Computed values

We ran DFT-r2SCAN on orthorhombic Al5Si3 (#51) and found that its spin polarisation of the current, negative for the minority spin is 0.00 %, its lowest plasma frequency of any direction is 0.52 eV, its highest plasma frequency of any direction is 7.57 eV, its resistivity times mean free path is 15.1 10⁻¹⁶ Ω m², its resistivity times mean free path, along the best axis is 9.5 10⁻¹⁶ Ω m² and its resistivity times mean free path, along the worst axis is 966.7 10⁻¹⁶ Ω m².

We ran r²SCAN+rVV10 on tetragonal PdS (#131) and found that its net moment is 0.00 μB per atom.

We ran DFT-r2SCAN on rhombohedral Bi4ThAc3 (#166) and found that its volume is 39.1 Å³ per atom.

When tetragonal SnZnN2 (#115) is calculated with DFT-HSE06, the computed band gap is 1.17 eV.

We ran DFT-r2SCAN on Mg3Bi2 (P42/nmc) and found that its energy of formation is -0.33 eV per atom. Experimentally, Mg3Bi2 (P-3m1) has a formation enthalpy of -30.3 kcal/mol, or -0.263 eV/atom (298 K).

When monoclinic As2TeO8 (#14) is calculated with DFT-HSE06, the volume is 11.2 Å³ per atom.

When rhombohedral Hf6CCl12 (#148) is calculated with DFT-r2SCAN, the bulk modulus is 30 GPa.

When K7WMo7O24 (R3m) is calculated with DFT-r2SCAN, the width of the clear window above the lowest plasmon is 1.15 eV, the width of the hyperbolic range of photon energy is 0.00 eV, the chroma C* is 69, the lightness L* is 42, the redness a* is 68 and the yellowness b* is 10.

We ran r²SCAN+rVV10 on the (102) surface of Ga2SiPo (I-42d) and found that its surface energy is 0.78 J/m².

We ran r²SCAN+U on orthorhombic LiNiCrP2O8 (#51) and found that its shear modulus is 80 GPa and its Young's modulus is 199 GPa.

When the (2-1-13) surface of Mo3S3Br (R-3) is calculated with r²SCAN+rVV10, the surface energy is 0.65 J/m².

We ran r²SCAN+rVV10 with independent particles and HSE06's gap, at long wavelengths on InS (P63/mmc) and found that its long-wave birefringence by independent particles is 0.128 and its long-wave refractive index by independent particles is 2.58.

We ran DFT-r2SCAN on CaLaAg2O4 (P4/mmm) and found that its volume is 14.4 Å³ per atom.

When tetragonal BeZnO2 (#122) (temperature: 300, grain: 20, mass of: Zn, mass: 9.0) is calculated with Boltzmann equation in r²SCAN, with Zn's mass set to 9, the share of the lattice thermal conductivity that is tunnelling between modes at 300 K by the Boltzmann equation in r2SCAN, with one element's mass changed is 0.66 %, the share of the heat-carrying phonons' scattering that is by four-phonon collisions at 300 K by the Boltzmann equation in r2SCAN, with one element's mass changed is 4.1 %, the free path beyond which half of the heat is carried at 300 K by the Boltzmann equation in r2SCAN, with one element's mass changed is 87.8 nm, the lattice thermal conductivity along a at 300 K by the Boltzmann equation in r2SCAN, with one element's mass changed is 80.22 W/(m K), the lattice thermal conductivity along b at 300 K by the Boltzmann equation in r2SCAN, with one element's mass changed is 80.22 W/(m K) and the lattice thermal conductivity along c at 300 K by the Boltzmann equation in r2SCAN, with one element's mass changed is 71.12 W/(m K).

When tetragonal Cd3CuPd5 (#107) is calculated with DFT-r2SCAN, the density is 10.87 g/cm³, the energy above competing phases is 14 meV/atom, the cohesive energy is 3.42 eV/atom and the states at Fermi level is 0.27 per eV per atom.

When the (023) surface of orthorhombic Sc2CdO4 (#63) is calculated with DFT-r2SCAN, the surface energy is 1.20 J/m².